Relaxed structures from a DFT study of these cases, among others:
- a bilayer of boron phosphide on MoSSe (Se-Mo-S from the bottom) in AbA Ba stacking; sites lettered from the bottom, anions in capitals, strained to a common lattice
- a bilayer of boron phosphide on MoSSe (Se-Mo-S from the bottom) in AbA Cb stacking; sites lettered from the bottom, anions in capitals, strained to a common lattice
- a bilayer of boron phosphide on MoSSe (Se-Mo-S from the bottom) midway between AbA Ba and AbA Cb stacking; sites lettered from the bottom, anions in capitals, strained to a common lattice
- a bilayer of boron phosphide on MoSSe (Se-Mo-S from the bottom) in AbA Ac stacking; sites lettered from the bottom, anions in capitals, strained to a common lattice
- a bilayer of boron phosphide on MoSSe (Se-Mo-S from the bottom) sliding from AbA Ba to AbA Cb stacking; sites lettered from the bottom, anions in capitals, strained to a common lattice
- a bilayer of boron phosphide on MoSSe (Se-Mo-S from the bottom) with its upper layer shifted 1/6 of the cell's long diagonal from AbA Ac stacking; sites lettered from the bottom, anions in capitals, strained to a common lattice
- a bilayer of boron phosphide on MoSSe (Se-Mo-S from the bottom) with its upper layer shifted 5/12 of the cell's long diagonal from AbA Ac stacking; sites lettered from the bottom, anions in capitals, strained to a common lattice
- a bilayer of boron phosphide on MoSSe (Se-Mo-S from the bottom) with its upper layer shifted 7/12 of the cell's long diagonal from AbA Ac stacking; sites lettered from the bottom, anions in capitals, strained to a common lattice

They can include metastable forms, forms that only their symmetry keeps from distorting, and reference structures, such as a clean host or a free molecule. Many lattices were held, and may come from another functional.

A free-standing sheet (1 B, 1 Mo, 1 P, 1 S and 1 Se atoms), relaxed in r2SCAN+rVV10:
5
Lattice="2.7847 -1.6078 0 2.7847 1.6078 0 0 0 21" pbc="T T F"
Se 0 0 7.017
Mo 1.856 0 8.719
S 0 0 10.251
P 0 0 13.996
B 3.713 0 13.994

A free-standing sheet (1 B, 1 Mo, 1 P, 1 S and 1 Se atoms), relaxed in r2SCAN+rVV10 with the layers' lateral shift held:
5
Lattice="2.7847 -1.6078 0 2.7847 1.6078 0 0 0 21" pbc="T T F"
Se 0.001 0 7.079
Mo 1.857 0 8.78
S 5.568 0 10.313
P 0.929 0 13.933
B 4.641 0 13.933

A free-standing sheet (1 B, 1 Mo, 1 P, 1 S and 1 Se atoms), relaxed in r2SCAN+rVV10:
5
Lattice="2.7847 -1.6078 0 2.7847 1.6078 0 0 0 21" pbc="T T F"
Se 0 0 7.129
Mo 1.856 0 8.83
S 0 0 10.363
B 0 0 13.877
P 1.856 0 13.879

A free-standing sheet (1 B, 1 Mo, 1 P, 1 S and 1 Se atoms), relaxed in r2SCAN+rVV10 with the layers' lateral shift held:
5
Lattice="2.7847 -1.6078 0 2.7847 1.6078 0 0 0 21" pbc="T T F"
Se 0 0 7.131
Mo 1.856 0 8.832
S 0 0 10.364
B 0.464 0 13.883
P 2.32 0 13.884

A free-standing sheet (1 B, 1 Mo, 1 P, 1 S and 1 Se atoms), relaxed in r2SCAN+rVV10 with the layers' lateral shift held:
5
Lattice="2.7847 -1.6078 0 2.7847 1.6078 0 0 0 21" pbc="T T F"
Se 0.001 0 7.152
Mo 1.856 0 8.854
S -0.001 0 10.387
B 0.928 0 13.875
P 2.785 0 13.873

A free-standing sheet (1 B, 1 Mo, 1 P, 1 S and 1 Se atoms), relaxed in r2SCAN+rVV10 with the layers' lateral shift held:
5
Lattice="2.7847 -1.6078 0 2.7847 1.6078 0 0 0 21" pbc="T T F"
Se 0.001 0 7.193
Mo 1.856 0 8.895
S 5.568 0 10.428
B 1.392 0 13.835
P 3.249 0 13.828

A free-standing sheet (1 B, 1 Mo, 1 P, 1 S and 1 Se atoms), relaxed in r2SCAN+rVV10:
5
Lattice="2.7847 -1.6078 0 2.7847 1.6078 0 0 0 21" pbc="T T F"
Se 0 0 7.225
Mo 1.856 0 8.927
S 0 0 10.46
B 1.856 0 13.813
P 3.713 0 13.804

A free-standing sheet (1 B, 1 Mo, 1 P, 1 S and 1 Se atoms), relaxed in r2SCAN+rVV10 with the layers' lateral shift held:
5
Lattice="2.7847 -1.6078 0 2.7847 1.6078 0 0 0 21" pbc="T T F"
Se 5.568 0 7.098
Mo 1.856 0 8.799
S 0.002 0 10.332
B 2.785 0 13.905
P 4.641 0 13.903

A free-standing sheet (1 B, 1 Mo, 1 P, 1 S and 1 Se atoms), relaxed in rev-vdW-DF2:
5
Lattice="2.7869 -1.609 0 2.7869 1.609 0 0 0 21" pbc="T T F"
Se 0 0 7.05
Mo 1.858 0 8.766
S 0 0 10.308
P 0 0 13.938
B 3.716 0 13.942

A free-standing sheet (1 B, 1 Mo, 1 P, 1 S and 1 Se atoms), relaxed in rev-vdW-DF2 with the layers' lateral shift held:
5
Lattice="2.7869 -1.609 0 2.7869 1.609 0 0 0 21" pbc="T T F"
Se 0.001 0 7.105
Mo 1.858 0 8.822
S 5.572 0 10.363
P 0.93 0 13.886
B 4.644 0 13.888

A free-standing sheet (1 B, 1 Mo, 1 P, 1 S and 1 Se atoms), relaxed in rev-vdW-DF2:
5
Lattice="2.7869 -1.609 0 2.7869 1.609 0 0 0 21" pbc="T T F"
Se 0 0 7.155
Mo 1.858 0 8.871
S 0 0 10.413
B 0 0 13.829
P 1.858 0 13.835

A free-standing sheet (1 B, 1 Mo, 1 P, 1 S and 1 Se atoms), relaxed in rev-vdW-DF2 with the layers' lateral shift held:
5
Lattice="2.7869 -1.609 0 2.7869 1.609 0 0 0 21" pbc="T T F"
Se 0 0 7.156
Mo 1.858 0 8.872
S 0 0 10.414
B 0.465 0 13.838
P 2.322 0 13.84

A free-standing sheet (1 B, 1 Mo, 1 P, 1 S and 1 Se atoms), relaxed in rev-vdW-DF2 with the layers' lateral shift held:
5
Lattice="2.7869 -1.609 0 2.7869 1.609 0 0 0 21" pbc="T T F"
Se 0.001 0 7.179
Mo 1.858 0 8.895
S 0 0 10.437
B 0.929 0 13.83
P 2.787 0 13.826

A free-standing sheet (1 B, 1 Mo, 1 P, 1 S and 1 Se atoms), relaxed in rev-vdW-DF2 with the layers' lateral shift held:
5
Lattice="2.7869 -1.609 0 2.7869 1.609 0 0 0 21" pbc="T T F"
Se 0.001 0 7.222
Mo 1.858 0 8.938
S 5.573 0 10.48
B 1.393 0 13.789
P 3.252 0 13.777

A free-standing sheet (1 B, 1 Mo, 1 P, 1 S and 1 Se atoms), relaxed in rev-vdW-DF2:
5
Lattice="2.7869 -1.609 0 2.7869 1.609 0 0 0 21" pbc="T T F"
Se 0 0 7.255
Mo 1.858 0 8.972
S 0 0 10.514
P 3.716 0 13.749
B 1.858 0 13.766

A free-standing sheet (1 B, 1 Mo, 1 P, 1 S and 1 Se atoms), relaxed in rev-vdW-DF2 with the layers' lateral shift held:
5
Lattice="2.7869 -1.609 0 2.7869 1.609 0 0 0 21" pbc="T T F"
Se 5.572 0 7.126
Mo 1.858 0 8.842
S 0.002 0 10.384
B 2.788 0 13.859
P 4.644 0 13.852

A free-standing sheet (1 B, 1 Mo, 1 P, 1 S and 1 Se atoms), relaxed in optB86b-vdW:
5
Lattice="2.7867 -1.6089 0 2.7867 1.6089 0 0 0 21" pbc="T T F"
Se 0 0 7.048
Mo 1.858 0 8.764
S 0 0 10.305
P 0 0 13.941
B 3.716 0 13.944

A free-standing sheet (1 B, 1 Mo, 1 P, 1 S and 1 Se atoms), relaxed in optB86b-vdW with the layers' lateral shift held:
5
Lattice="2.7867 -1.6089 0 2.7867 1.6089 0 0 0 21" pbc="T T F"
Se 0.001 0 7.104
Mo 1.858 0 8.819
S 5.572 0 10.361
P 0.93 0 13.889
B 4.644 0 13.89

A free-standing sheet (1 B, 1 Mo, 1 P, 1 S and 1 Se atoms), relaxed in optB86b-vdW:
5
Lattice="2.7867 -1.6089 0 2.7867 1.6089 0 0 0 21" pbc="T T F"
Se 0 0 7.154
Mo 1.858 0 8.87
S 0 0 10.411
B 0 0 13.831
P 1.858 0 13.837

A free-standing sheet (1 B, 1 Mo, 1 P, 1 S and 1 Se atoms), relaxed in optB86b-vdW with the layers' lateral shift held:
5
Lattice="2.7867 -1.6089 0 2.7867 1.6089 0 0 0 21" pbc="T T F"
Se 0 0 7.154
Mo 1.858 0 8.87
S 0 0 10.412
B 0.465 0 13.84
P 2.322 0 13.843

A free-standing sheet (1 B, 1 Mo, 1 P, 1 S and 1 Se atoms), relaxed in optB86b-vdW with the layers' lateral shift held:
5
Lattice="2.7867 -1.6089 0 2.7867 1.6089 0 0 0 21" pbc="T T F"
Se 0.001 0 7.177
Mo 1.858 0 8.893
S 0 0 10.435
B 0.929 0 13.833
P 2.787 0 13.829

A free-standing sheet (1 B, 1 Mo, 1 P, 1 S and 1 Se atoms), relaxed in optB86b-vdW with the layers' lateral shift held:
5
Lattice="2.7867 -1.6089 0 2.7867 1.6089 0 0 0 21" pbc="T T F"
Se 0.001 0 7.22
Mo 1.858 0 8.936
S 5.572 0 10.478
B 1.393 0 13.792
P 3.251 0 13.78

A free-standing sheet (1 B, 1 Mo, 1 P, 1 S and 1 Se atoms), relaxed in optB86b-vdW:
5
Lattice="2.7867 -1.6089 0 2.7867 1.6089 0 0 0 21" pbc="T T F"
Se 0 0 7.253
Mo 1.858 0 8.969
S 0 0 10.511
B 1.858 0 13.769
P 3.716 0 13.752

A free-standing sheet (1 B, 1 Mo, 1 P, 1 S and 1 Se atoms), relaxed in optB86b-vdW with the layers' lateral shift held:
5
Lattice="2.7867 -1.6089 0 2.7867 1.6089 0 0 0 21" pbc="T T F"
Se 5.572 0 7.124
Mo 1.858 0 8.84
S 0.002 0 10.382
B 2.788 0 13.862
P 4.644 0 13.855

A free-standing sheet (1 B, 1 Mo, 1 P, 1 S and 1 Se atoms), relaxed in LDA:
5
Lattice="2.7552 -1.5907 0 2.7552 1.5907 0 0 0 21" pbc="T T F"
Se 0 0 7.087
Mo 1.837 0 8.783
S 0 0 10.307
P 0 0 13.889
B 3.674 0 13.899

A free-standing sheet (1 B, 1 Mo, 1 P, 1 S and 1 Se atoms), relaxed in LDA with the layers' lateral shift held:
5
Lattice="2.7552 -1.5907 0 2.7552 1.5907 0 0 0 21" pbc="T T F"
Se 0.001 0 7.149
Mo 1.837 0 8.845
S 5.509 0 10.369
P 0.919 0 13.828
B 4.591 0 13.834

A free-standing sheet (1 B, 1 Mo, 1 P, 1 S and 1 Se atoms), relaxed in LDA:
5
Lattice="2.7552 -1.5907 0 2.7552 1.5907 0 0 0 21" pbc="T T F"
Se 0 0 7.207
Mo 1.837 0 8.903
S 0 0 10.428
B 0 0 13.761
P 1.837 0 13.767

A free-standing sheet (1 B, 1 Mo, 1 P, 1 S and 1 Se atoms), relaxed in LDA with the layers' lateral shift held:
5
Lattice="2.7552 -1.5907 0 2.7552 1.5907 0 0 0 21" pbc="T T F"
Se 0 0 7.206
Mo 1.836 0 8.902
S 0.001 0 10.427
B 0.46 0 13.773
P 2.296 0 13.774

A free-standing sheet (1 B, 1 Mo, 1 P, 1 S and 1 Se atoms), relaxed in LDA with the layers' lateral shift held:
5
Lattice="2.7552 -1.5907 0 2.7552 1.5907 0 0 0 21" pbc="T T F"
Se 0 0 7.229
Mo 1.836 0 8.926
S 0 0 10.45
B 0.919 0 13.765
P 2.755 0 13.758

A free-standing sheet (1 B, 1 Mo, 1 P, 1 S and 1 Se atoms), relaxed in LDA with the layers' lateral shift held:
5
Lattice="2.7552 -1.5907 0 2.7552 1.5907 0 0 0 21" pbc="T T F"
Se 0.001 0 7.277
Mo 1.837 0 8.974
S 5.51 0 10.499
B 1.377 0 13.716
P 3.215 0 13.697

A free-standing sheet (1 B, 1 Mo, 1 P, 1 S and 1 Se atoms), relaxed in LDA:
5
Lattice="2.7552 -1.5907 0 2.7552 1.5907 0 0 0 21" pbc="T T F"
Se 0 0 7.313
Mo 1.837 0 9.01
S 0 0 10.535
B 1.837 0 13.689
P 3.674 0 13.664

A free-standing sheet (1 B, 1 Mo, 1 P, 1 S and 1 Se atoms), relaxed in LDA with the layers' lateral shift held:
5
Lattice="2.7552 -1.5907 0 2.7552 1.5907 0 0 0 21" pbc="T T F"
Se 5.509 0 7.173
Mo 1.837 0 8.869
S 0.001 0 10.393
B 2.756 0 13.801
P 4.591 0 13.788

A free-standing sheet (1 B, 1 Mo, 1 P, 1 S and 1 Se atoms), relaxed in r2SCAN+rVV10 with the layers' lateral shift held:
5
Lattice="2.7847 -1.6078 0 2.7847 1.6078 0 0 0 21" pbc="T T F"
Se 2.785 1.606 7.123
Mo 1.856 0 8.824
S 2.784 -1.606 10.357
B 0.928 0.403 13.884
P 2.785 0.401 13.883
